Simulation summary

formula; space group; system; theory; relative energy ΔE_RPBE with respect to the trial's reported lower-energy structure [meV/atom]
BiRbO3; P3, No. 143; compare: structure; RPBE against the same structure; 25
CuLiO2; C2/m, No. 12; compare: structure; RPBE against the same structure; 12